{"formula": "monoclinic WIrRu2O8", "sg": "P2/m, monoclinic", "xc": "rSCAN", "density of states within about 0.4 eV of the Fermi level [states/eV per atom]": 0.558}
{"formula": "MgZn3O4", "sg": "Pm-3m", "case": "neutral Mg-on-Zn antisite, 32-atom cell", "xc": "r2SCAN meta-GGA", "mean outward shift of the defect site's first shell of neighbours [Å]": -0.025, "largest shift of a host atom [Å]": 0.026}
{"formula": "monoclinic Bi2SeS2", "sg": "Pm, monoclinic", "xc": "DFT-LDA", "remark": "doubtful: it includes the strain energy of another functional's geometry", "energy of mixing from Bi2S3 and Bi2Se3 in the R-3m structure [meV/atom]": 11.32}
{"formula": "ZnCd3Te4", "sg": "P-43m", "xc": "GGA-PBE", "density [g/cm³]": 5.554, "mean distance to the nearest neighbour [Å]": 2.753, "lattice constant a [Å]": 6.487, "mean distance from Cd to its 4 nearest neighbours [Å]": 2.849, "mean distance from Zn to its 4 nearest neighbours [Å]": 2.695}